DFT results

compound & symmetry & system & method & remark & result \\
\hline
a-InGaZnO4 & - & Zn atom (bonded to 4 O; 3.85 Å from the defect) at an O vacancy holding one H (charge -1; as H on metal; the missing O was bonded to 3 In and 1 Zn; nearest metals In at 2.1 Å, Zn at 2.3 Å, In at 2.5 Å, In at 2.8 Å and Ga at 3.0 Å) & LAK on r2SCAN geometries & such values missed their lab check; a learned potential made the glass; it may ionize in a larger cell; metals trap two of the electrons, and in HSE06 such forms are almost never as stable as charge +1; includes a lasting rearrangement of the glass & ⁶⁷Zn quadrupolar coupling constant C_Q -25.6 MHz \\
transfer of the cyclo[C(CHCH3)CHCHCHCHCH] ligand from Ru(cyclo[C(CHCH3)CHCHCHCHCH])(chd)* to the Ru(0001) surface, leaving Ru(chd)* & - & chd: 1,3-cyclohexadiene & RPBE//rev-vdW-DF2 & close to its periodic image, so may depend on the cell's size; the barrier may be far too high, as the path may not begin at the reactant's lowest pose; no saddle, as the path falls straight to the products & energy of the highest point on the proposed path relative to the adsorbed reactant 0.07 eV \\
quartz (SiO2) & P3_221, No. 154 & lead dopant on a silicon site (PbSi), net spin 1 μB at charge -1 and 0 μB at charge -2 & DFT-r2SCAN & such energies were too low in their lab check & vertical PL energy, conduction band electron captured by the defect at q = -1 0.85 eV; E_abs for electron photoemission to the conduction band from q = -2 (vertical) 4.20 eV; vertical emission energy for recombination of a valence band hole with the defect in charge state -2 2.40 eV; vertical optical ionization energy, hole to the valence band, initial charge state -1 5.76 eV \\
a-HfO2 with a surface OH coverage of 6.7 per nm² & - & reaction CF3C2H4SH → C3H4F3S* + H* (by S-H scission), 1.19 nm² cell, gas at 10 Pa & transition-state theory on HSE06-D3(BJ)//r2SCAN+rVV10 & r2SCAN+rVV10 missed its lab check on sticking probabilities; one patch of a glass that a learned potential made; with estimated vibrations & log10(k/s⁻¹) from the adsorbed state at 250 °C 12.8 \\
(2×1)-reconstructed Si(100) surface with each dimer atom capped by one H & - & C atom (in C4H10AlO; bonded to 3 H and C; one of 2 alike) of the adsorbed product of the step Si-H* + AlMe2(OiPr) → Si-AlMe(OiPr)* + CH4, coverage 0.85 per nm² & r2SCAN ΔSCF on r2SCAN+rVV10 geometries & its lab check passed, but had no case like this; the product may have lower forms & binding energy Eb of the carbon 1s level with respect to the vacuum level of the surface without adsorbates (calibrated to one measured line) 289.30 eV \\